{"formula": "gas-phase reaction ScCl2(SH) → ScCl2 + SH", "xc": "PBE0-D3(BJ)", "remark": "not checked against measurements", "BDE_298 [kJ/mol]": 376.8, "reaction entropy at a temperature of 298 K and a pressure of 1 bar [J/(mol K)]": 139}
{"formula": "gas-phase reaction GaH2(NH2) → GaH2 + NH2", "xc": "CCSD(T)//PBE0-D3(BJ)", "remark": "not checked against measurements", "BDE_298 [kJ/mol]": 397.3}
{"formula": "gas-phase reaction BMe2(NH2) → BMe2 + NH2", "xc": "CCSD(T)//PBE0-D3(BJ)", "remark": "not checked against measurements", "BDE_298 [kJ/mol]": 566.7}
{"formula": "gas-phase reaction GaMe2(NEt2) → GaMe(NEt2) + Me", "xc": "ωB97M-V//PBE0-D3(BJ)", "remark": "not checked against measurements", "BDE_298 [kJ/mol]": 323.7, "Gibbs free energy of reaction at 298 K and 1 bar [kJ/mol]": 276, "Gibbs free energy of reaction at 500 K and 1 bar [kJ/mol]": 242, "Gibbs free energy of reaction at 700 K and 1 bar [kJ/mol]": 208}